the interface between Ru and 4H-SiC(0001) was studied in DFT-r2SCAN, where its γ_int equals 1.24 J/m2.

Pm-3m SrTiO3(100) on Fm-3m GeTe(100) was studied in r2SCAN+rVV10, where its ideal work of separation equals 0.73 J/m2, its shortest interfacial contact distance equals 1.82 Å and its interface dipole equals -2.23 eV.

Within a dielectric-dependent hybrid with spin–orbit coupling, the interface of Ba0.5Sr0.5HfO3 with LaAl0.5Y0.5O3, strained to Ba0.5Sr0.5HfO3 (001) (remark: this method failed a lab check: barrier for electrons) is found to have a CBM of the second layer relative to the first layer of 0.980 eV.

Within r2SCAN+rVV10 with HSE06 band edges, the PdTe(10-10)/CrN(100) interface (remark: this method failed a lab check: a barrier's change between two metals on one substrate) is found to have an n-type SBH of 0.66 eV and a p-type SBH of 0.96 eV.